We ran scalar-relativistic CCSD(T) on a free pair of neutral aluminum and tellurium atoms (state: lowest found, energy reference: free atoms) (remark: not checked against measurements) and found that its V(r = 1.2 Å) is 51.29 eV, its V(r = 1.3 Å) is 34.92 eV, its V(r = 1.4 Å) is 23.46 eV, its V(r = 1.5 Å) is 15.21 eV, its V(r = 1.6 Å) is 9.242 eV and its V(r = 1.8 Å) is 1.957 eV.
When a free pair of neutral carbon and palladium atoms (state: lowest found, energy reference: free atoms) is calculated with scalar-relativistic LDA (remark: not checked against measurements), the V(r = 0.15 Å) is 9080.5 eV, the V(r = 0.2 Å) is 5351.3 eV, the V(r = 0.25 Å) is 3370.7 eV, the V(r = 0.3 Å) is 2204.8 eV, the V(r = 0.35 Å) is 1496.5 eV and the V(r = 0.4 Å) is 1053.6 eV.
When a free pair of neutral titanium and copper atoms (state: lowest found, energy reference: free atoms) is calculated with scalar-relativistic LDA (remark: not checked against measurements), the V(r = 0.5 Å) is 1107.9 eV, the V(r = 0.6 Å) is 571.1 eV, the V(r = 0.7 Å) is 316.6 eV, the V(r = 0.8 Å) is 186.9 eV, the V(r = 0.9 Å) is 113.8 eV and the V(r = 1 Å) is 69.38 eV.
When a free pair of neutral silicon and mercury atoms (state: lowest found, energy reference: free atoms) is calculated with scalar-relativistic CCSD(T) (remark: not checked against measurements), the V(r = 0.5 Å) is 1625.2 eV, the V(r = 0.6 Å) is 909.0 eV, the V(r = 0.7 Å) is 545.7 eV, the V(r = 0.8 Å) is 342.3 eV, the V(r = 0.9 Å) is 215.2 eV and the V(r = 1 Å) is 135.1 eV.
When a free pair of neutral zinc and mercury atoms (state: lowest found, energy reference: free atoms) is calculated with scalar-relativistic r2SCAN (remark: not checked against measurements), the V(r = 0.35 Å) is 8358.7 eV, the V(r = 0.4 Å) is 5718.9 eV, the V(r = 0.45 Å) is 4042.0 eV, the V(r = 0.5 Å) is 2905.5 eV, the V(r = 0.6 Å) is 1528.9 eV and the V(r = 0.7 Å) is 850.7 eV.
When a free pair of neutral iron and rubidium atoms (state: lowest found, energy reference: free atoms) is calculated with scalar-relativistic MP2 (remark: not checked against measurements), the V(r = 0.35 Å) is 4370.5 eV, the V(r = 0.4 Å) is 2997.6 eV, the V(r = 0.45 Å) is 2141.1 eV, the V(r = 0.5 Å) is 1572.0 eV, the V(r = 0.6 Å) is 883.6 eV and the V(r = 0.7 Å) is 519.2 eV.
We ran scalar-relativistic MP2 on a free pair of neutral boron and neon atoms (state: lowest found, energy reference: free atoms) (remark: not checked against measurements) and found that its V(r = 0.7 Å) is 48.80 eV, its V(r = 0.8 Å) is 28.08 eV, its V(r = 0.9 Å) is 16.70 eV, its V(r = 1 Å) is 10.41 eV, its V(r = 1.1 Å) is 6.859 eV and its V(r = 1.2 Å) is 4.793 eV.
When a free pair of neutral oxygen and magnesium atoms (state: lowest found, energy reference: free atoms) is calculated with scalar-relativistic PBE0 (remark: not checked against measurements), the V(r = 0.7 Å) is 88.14 eV, the V(r = 0.8 Å) is 57.21 eV, the V(r = 0.9 Å) is 38.44 eV, the V(r = 1 Å) is 24.65 eV, the V(r = 1.1 Å) is 14.19 eV and the V(r = 1.2 Å) is 7.253 eV.
We ran scalar-relativistic CCSD(T) on an isolated pair of neutral Ca and As atoms (lowest electronic state found, relative to the separate atoms) (remark: not checked against measurements; less sure, as one determinant describes the pair poorly) and found that its V(r = 2.4 Å) is -0.332 eV.
When a free pair of neutral nickel and palladium atoms (state: lowest found, energy reference: free atoms) is calculated with scalar-relativistic r2SCAN (remark: not checked against measurements), the V(r = 1.3 Å) is 28.76 eV, the V(r = 1.4 Å) is 17.02 eV, the V(r = 1.5 Å) is 9.506 eV, the V(r = 1.6 Å) is 4.686 eV, the V(r = 1.8 Å) is -0.181 eV and the V(r = 2 Å) is -1.912 eV.
We ran scalar-relativistic ωB97M-V on a free pair of neutral bromine and platinum atoms (state: lowest found, energy reference: free atoms) (remark: not checked against measurements) and found that its V(r = 0.8 Å) is 580.4 eV, its V(r = 0.9 Å) is 356.5 eV and its V(r = 1 Å) is 220.6 eV.
When an isolated pair of neutral P and I atoms (lowest electronic state found, relative to the separate atoms) is calculated with scalar-relativistic ωB97M-V (remark: not checked against measurements), the V(r = 1.2 Å) is 68.22 eV, the V(r = 1.3 Å) is 46.18 eV, the V(r = 1.4 Å) is 30.41 eV, the V(r = 1.5 Å) is 19.30 eV, the V(r = 1.6 Å) is 11.60 eV and the V(r = 1.8 Å) is 2.884 eV.
When a free pair of neutral molybdenum and indium atoms (state: lowest found, energy reference: free atoms) is calculated with scalar-relativistic Hartree-Fock (remark: not checked against measurements), the V(r = 2.4 Å) is 1.133 eV and the V(r = 2.6 Å) is 0.365 eV.
When a free pair of neutral zinc and tin atoms (state: lowest found, energy reference: free atoms) is calculated with scalar-relativistic Hartree-Fock (remark: not checked against measurements), the V(r = 1.3 Å) is 44.37 eV, the V(r = 1.4 Å) is 29.21 eV, the V(r = 1.5 Å) is 19.50 eV, the V(r = 1.6 Å) is 13.12 eV, the V(r = 1.8 Å) is 5.931 eV and the V(r = 2 Å) is 2.530 eV.
When a free pair of neutral neon and manganese atoms (state: lowest found, energy reference: free atoms) is calculated with scalar-relativistic ωB97M-V (remark: not checked against measurements), the V(r = 0.9 Å) is 72.01 eV, the V(r = 1 Å) is 46.93 eV, the V(r = 1.1 Å) is 30.18 eV, the V(r = 1.2 Å) is 19.54 eV, the V(r = 1.3 Å) is 12.95 eV and the V(r = 1.4 Å) is 8.316 eV.
When a free pair of neutral sodium and sulfur atoms (state: lowest found, energy reference: free atoms) is calculated with scalar-relativistic r2SCAN (remark: not checked against measurements), the V(r = 1.5 Å) is 5.970 eV, the V(r = 1.6 Å) is 3.412 eV, the V(r = 1.8 Å) is 0.198 eV, the V(r = 2 Å) is -1.396 eV and the V(r = 2.2 Å) is -2.318 eV.
We ran scalar-relativistic MP2 on an isolated pair of neutral Sb and Ir atoms (lowest electronic state found, relative to the separate atoms) (remark: not checked against measurements; lacks spin-orbit coupling, which matters here) and found that its V(r = 1.8 Å) is 3.075 eV, its V(r = 2 Å) is -2.556 eV and its V(r = 2.2 Å) is -4.307 eV.
We ran scalar-relativistic MP2 on a free pair of neutral iron and tantalum atoms (state: lowest found, energy reference: free atoms) (remark: not checked against measurements) and found that its V(r = 0.35 Å) is 6892.5 eV, its V(r = 0.4 Å) is 4654.7 eV, its V(r = 0.8 Å) is 368.0 eV and its V(r = 0.9 Å) is 205.9 eV.
We ran scalar-relativistic Hartree-Fock on an isolated pair of neutral Li and W atoms (lowest electronic state found, relative to the separate atoms) (remark: not checked against measurements; lacks spin-orbit coupling, which matters here) and found that its V(r = 2.2 Å) is 0.528 eV.
We ran scalar-relativistic CCSD(T) on a free pair of neutral beryllium and strontium atoms (state: lowest found, energy reference: free atoms) (remark: not checked against measurements) and found that its V(r = 0.1 Å) is 10497.7 eV, its V(r = 0.125 Å) is 7257.7 eV, its V(r = 0.15 Å) is 5244.7 eV, its V(r = 0.2 Å) is 3028.8 eV, its V(r = 0.25 Å) is 1948.6 eV and its V(r = 0.3 Å) is 1349.7 eV.
When a free pair of neutral strontium and technetium atoms (state: lowest found, energy reference: free atoms) is calculated with scalar-relativistic Hartree-Fock (remark: not checked against measurements), the V(r = 2.2 Å) is 3.294 eV and the V(r = 2.4 Å) is 2.425 eV.
When a free pair of neutral potassium and xenon atoms (state: lowest found, energy reference: free atoms) is calculated with scalar-relativistic Hartree-Fock (remark: not checked against measurements), the V(r = 0.6 Å) is 1045.8 eV, the V(r = 0.7 Å) is 636.8 eV, the V(r = 0.8 Å) is 416.7 eV, the V(r = 0.9 Å) is 286.0 eV, the V(r = 1 Å) is 202.2 eV and the V(r = 1.1 Å) is 143.6 eV.
When a free pair of neutral fluorine and osmium atoms (state: lowest found, energy reference: free atoms) is calculated with scalar-relativistic Hartree-Fock (remark: not checked against measurements; lacks spin-orbit coupling, which matters here), the V(r = 1.4 Å) is 5.171 eV, the V(r = 1.5 Å) is 1.525 eV and the V(r = 1.6 Å) is -0.437 eV.
When a free pair of neutral potassium and copper atoms (state: lowest found, energy reference: free atoms) is calculated with scalar-relativistic r2SCAN (remark: not checked against measurements), the V(r = 0.5 Å) is 1048.1 eV, the V(r = 0.6 Å) is 556.0 eV, the V(r = 0.7 Å) is 306.3 eV, the V(r = 0.8 Å) is 180.0 eV, the V(r = 0.9 Å) is 111.6 eV and the V(r = 1 Å) is 71.13 eV.
We ran scalar-relativistic LDA on a free pair of neutral potassium and iron atoms (state: lowest found, energy reference: free atoms) (remark: not checked against measurements) and found that its V(r = 0.2 Å) is 9349.3 eV, its V(r = 0.25 Å) is 5832.3 eV, its V(r = 0.3 Å) is 3782.8 eV, its V(r = 0.35 Å) is 2530.8 eV, its V(r = 0.4 Å) is 1757.2 eV and its V(r = 0.45 Å) is 1267.1 eV.
We ran scalar-relativistic PBE0 on a free pair of neutral helium and iron atoms (state: lowest found, energy reference: free atoms) (remark: not checked against measurements) and found that its V(r = 1.2 Å) is 4.171 eV, its V(r = 1.3 Å) is 2.981 eV, its V(r = 1.4 Å) is 2.143 eV, its V(r = 1.5 Å) is 1.572 eV, its V(r = 1.6 Å) is 1.217 eV and its V(r = 1.8 Å) is 0.803 eV.
We ran scalar-relativistic MP2 on a free pair of neutral titanium and xenon atoms (state: lowest found, energy reference: free atoms) (remark: not checked against measurements) and found that its V(r = 2.8 Å) is 0.578 eV and its V(r = 3 Å) is 0.364 eV.
We ran scalar-relativistic PBE0 on an isolated pair of neutral Na and Se atoms (lowest electronic state found, relative to the separate atoms) (remark: not checked against measurements) and found that its V(r = 0.2 Å) is 7177.8 eV, its V(r = 0.25 Å) is 4542.2 eV, its V(r = 0.3 Å) is 2977.7 eV, its V(r = 0.35 Å) is 2020.7 eV, its V(r = 0.4 Å) is 1415.6 eV and its V(r = 0.45 Å) is 1023.5 eV.
When an isolated pair of neutral As and Cd atoms (lowest electronic state found, relative to the separate atoms) is calculated with scalar-relativistic PBE0 (remark: not checked against measurements), the V(r = 0.3 Å) is 9667.9 eV, the V(r = 0.35 Å) is 6492.1 eV, the V(r = 0.4 Å) is 4580.1 eV, the V(r = 0.45 Å) is 3259.0 eV, the V(r = 0.5 Å) is 2319.6 eV and the V(r = 0.6 Å) is 1268.7 eV.
We ran scalar-relativistic LDA on an isolated pair of neutral O and Ag atoms (lowest electronic state found, relative to the separate atoms) (remark: not checked against measurements) and found that its V(r = 1.8 Å) is -3.018 eV.
When a free pair of neutral lithium and sulfur atoms (state: lowest found, energy reference: free atoms) is calculated with scalar-relativistic LDA (remark: not checked against measurements), the V(r = 0.25 Å) is 802.3 eV, the V(r = 0.3 Å) is 565.5 eV, the V(r = 0.35 Å) is 405.9 eV, the V(r = 0.4 Å) is 294.4 eV, the V(r = 0.45 Å) is 215.5 eV and the V(r = 0.5 Å) is 159.4 eV.
We ran scalar-relativistic Hartree-Fock on an isolated pair of neutral O and Fe atoms (lowest electronic state found, relative to the separate atoms) (remark: not checked against measurements) and found that its V(r = 0.4 Å) is 851.5 eV, its V(r = 0.45 Å) is 603.1 eV, its V(r = 0.5 Å) is 423.7 eV, its V(r = 0.6 Å) is 215.8 eV, its V(r = 0.7 Å) is 116.8 eV and its V(r = 0.8 Å) is 67.45 eV.